fcc iridium (Fm-3m) by PW91+SOC -> density of states N(E) averaged over approximately EF ± 0.2 eV 0.908 states/eV per atom, mean carrier speed at the Fermi energy 7.452 10⁵ m/s
NbTaB2 (R-3m), cell parameters taken from TaWB2 by rSCAN -> density of states N(E) averaged over approximately EF ± 0.2 eV 0.173 states/eV per atom, mean carrier speed at the Fermi energy 6.477 10⁵ m/s
In2CuAg5 (Pmm2) by LDA -> density of states N(E) averaged over approximately EF ± 0.2 eV 0.330 states/eV per atom
Ti3WSi4 (Pmm2), (010) biaxial strain, ε = +0.5% by PW91 -> density of states N(E) averaged over approximately EF ± 0.2 eV 0.497 states/eV per atom
In3SbTe6 (R3m), cell parameters taken from Bi3SbTe6 by vdW-DF-cx -> density of states N(E) averaged over approximately EF ± 0.2 eV 0.327 states/eV per atom
Au2CuAg (P4/mmm) by MS2 -> density of states N(E) averaged over approximately EF ± 0.2 eV 0.293 states/eV per atom, mean carrier speed at the Fermi energy 10.63 10⁵ m/s
VMoZn6 (P4/mmm), +0.8% biaxial strain in the (100) plane by GGA-PBEsol -> density of states N(E) averaged over approximately EF ± 0.2 eV 0.310 states/eV per atom, strain energy 0.673 meV atom⁻¹, direction-averaged in-plane stress σip (positive for tension) 1.850 GPa
CoFePb2O6 (Fm-3m) by vdW-DF-cx -> density of states N(E) averaged over approximately EF ± 0.2 eV 0.592 states/eV per atom, spin polarization P close to the Fermi level -9.86 %, maximum spin magnetic moment on a single atom 2.590 μB